First-principles data

1. V_O in low-density a-InGaZnO4 (4.75 g/cm³), mean over samples: r2SCAN + transition-state theory (remark: a learned potential made the glass; not checked against measurements) log10 D_eff [cm²/s] (T = 100 °C, EF = CBM, trapping at q = 0) -21.9
2. Al(CH3CH(CH2)CH3)2(CH3) adsorbed on Al-terminated D023-ZrAl3(110): rev-vdW-DF2 (remark: some starts fell apart, so it may be short-lived) ΔE_ZPE upon adsorption 0.01 eV, q_Bader(ads) -1.02 e, adsorption-induced work function shift Δφ for a surface area of 2.45 nm² per adsorbate -0.29 eV, highest harmonic vibrational frequency of the adsorbate 3019 cm-1
3. the Al-terminated θ-CuAl2(110) / 7 atomic planes of N-terminated rock-salt TaN(111) / Al-terminated θ-CuAl2(110) junction, listed from the bottom up, matched at 3:7:3 surface cells, strained by up to 2.1%, each crystal's close-packed rows turned from the last one's by 17° then 17°: LAK + Landauer transport (remark: the same calculation in r2SCAN missed its lab check on sharp joins of pure metals; an idealized interface; a form of nearly equal energy has another resistance; a layer is distorted or partly rebuilt; may not be converged) Sharvin-corrected specific resistance 18.7 fΩ m², Landauer conductance divided by cross-sectional area 0.05035 ×10¹⁵ S/m²
4. gas-phase ligand exchange TiCpCl3 + Al(CH3)3 → Ti(CH3)Cl3 + Al(CH3)2Cp: ωB97M-V//ωB97X-D3(BJ) Eckart tunneling correction factor for the highest transition state at 100 °C 1, Eckart tunneling correction factor for the highest transition state at 200 °C 1, Eckart tunneling correction factor for the highest transition state at 300 °C 1, Eckart tunneling correction factor for the highest transition state at 400 °C 1